Simulation summary

- (010) Al2 Cu1 I1 Se3 surface (Cm), 3.9 Å thick: r²SCAN conduction band minimum below the vacuum level 3.52 eV
- Ir2 Ti3 Zr3 (R32): PET-OMat-S (machine-learned potential) (remark: doubtful: the cell is unstable against strain in DFT) bulk modulus K 150 GPa
- (100) As2 Te2 Ti1 Zr1 surface (Imm2), 3.6 Å thick: HISS conduction band minimum below the vacuum level 4.27 eV
- (110) Co1 Pt1 Si1 surface (F-43m), 5.8 Å thick: r²SCAN computed E_gap 0.00 eV
- (110) Ag2 Au3 surface (I4/mmm), 8.1 Å thick: r²SCAN surface formation energy 1.03 J/m2
- Hf2 O6 Pb1 Sr1 (Amm2), Hf-site Bi, substitution level 1/6: HSE cell parameter a 4.165 angstrom, length of lattice vector b 8.271 angstrom, lattice constant c 8.292 angstrom, ⟨d_NN⟩ (dopant site, 6-fold coordination) 2.198 angstrom, ΔV/V (per-atom volumes) 1.945 %
- Co5 Si3 (P6_3/mcm), neutral Co monovacancy (15-fold site), 32-atom host supercell: PBEsol+DMFT maximum PM-phase persistent d-shell moment 0.404 μ_B, maximum short-time (τ = 0) d-shell moment 1.412 μ_B
- NiTa2S6, neutral Ta vacancy in a sheet, 27-atom cell: AM05 electronic DOS in a window of about ±0.4 eV centered on the Fermi energy 0.204 states/eV per atom
- Au1 Cu1 Pd1 Sc1 (I-4m2), Pd-site Ag, substitution level 1/8: optPBE-vdW electronic DOS in a window of about ±0.4 eV centered on the Fermi energy 0.406 states/eV per atom
- V2 W1 (Fd-3m), vanadium-site Cr, substitution level 1/16: HSE electronic DOS in a window of about ±0.4 eV centered on the Fermi energy 0.455 states/eV per atom
- Al6 Co3 Cu2 Ru1 (I4mm): PET-OMat-S (machine-learned potential) enthalpy of formation -0.49 eV per atom
- Hf1 S4 Sn1 (C2/c), nanosheet, 2-layer: HSE06+D3 computed E_g (direct) 2.116 eV, directionally averaged hole effective mass (harmonic mean) 0.655 m₀
- Ge1 Ni1 Pd1 (P4/nmm), Ge-site Ag, substitution level 1/8: HSE (remark: doubtful: it includes the strain energy of another functional's geometry) ΔE_sub 2.38 eV
- (100) Ca1 In7 Ir2 surface (I4/mmm), 4.6 Å thick: r²SCAN E_vac − E_F 3.83 eV
- (11-20) As1 In4 P1 Sb2 surface (P3m1), 4.4 Å thick: HISS+SOC conduction band minimum below the vacuum level 3.44 eV
- (001) rock-salt lead polonide surface, 13.1 Å thick: HSE12s computed E_gap 1.09 eV